Calculations on Mn on Ga's site next to O on N's site in wurtzite GaN [P63mc] (charge +1, spin 2, about Cs symmetry, nucleus: Ga with 4 N at 1.94 to 1.97 Å, 3.18 Å from the atom with the most spin, mean of 2 alike) with PBEsol on HSE06 geometries (remark: the isotropic part lacks core polarization) yield an A_iso(⁶⁹Ga) of 19.8 MHz and a dipolar hyperfine coupling T(⁶⁹Ga) (A∥ = A_iso + 2T) of 1.47 MHz. With PBEsol on HSE06 geometries, we obtain for Ga-site Ti in β-gallium sesquioxide [C2/m, No. 12] (charge 0, spin 1/2, on the Ga site with 6 O at a mean 2.00 Å, about Cs symmetry, nucleus: Ga with 4 O at 1.83 to 1.86 Å, 3.45 Å from the atom with the most spin, mean of 2 alike) (remark: rough, as it's sensitive to the k-mesh; the isotropic part lacks core polarization) an A_iso(⁶⁹Ga) of 4.36 MHz and a dipolar hyperfine coupling T(⁶⁹Ga) (A∥ = A_iso + 2T) of 0.34 MHz. With PBEsol on HSE06 geometries, we obtain for antisite Ga on the As sublattice paired with H at an interstitial site in zinc-blende gallium monoarsenide [F-43m, No. 216] (charge 0, spin 1/2, about Cs symmetry, nucleus: Ga with 4 As at 2.45 to 2.46 Å, 6.08 Å from the atom with the most spin) (remark: the isotropic part lacks core polarization) an A_iso(⁶⁹Ga) of 32.2 MHz and a dipolar hyperfine coupling T(⁶⁹Ga) (A∥ = A_iso + 2T) of 6.57 MHz. With DD-PBE0 on HSE06 geometries, we obtain for Ga-site Pt in zinc-blende gallium monophosphide (charge +1, spin 1, about Cs symmetry, nucleus: Ga with 4 P at 2.35 to 2.38 Å, 3.86 Å from the atom with the most spin, mean of 2 alike) (remark: the ground state is unsure; rough, as it's sensitive to the k-mesh; the isotropic part lacks core polarization) an A_iso(⁶⁹Ga) of 31.0 MHz and a dipolar hyperfine coupling T(⁶⁹Ga) (A∥ = A_iso + 2T) of 3.65 MHz. Calculations on the Ga–vacancy pair in germanium-I (at the measured lattice, charge -2, spin 1/2, about Cs symmetry, nucleus: Ga with 3 Ge at 2.43 Å, part of the defect, 3.73 Å from the atom with the most spin) with DD-PBE0 on HSE06 geometries (remark: probably depends on the cell's size; sensitive to the k-mesh; the isotropic part lacks core polarization) yield an A_iso(⁶⁹Ga) of -10.5 MHz and a dipolar hyperfine coupling T(⁶⁹Ga) (A∥ = A_iso + 2T) of 2.53 MHz.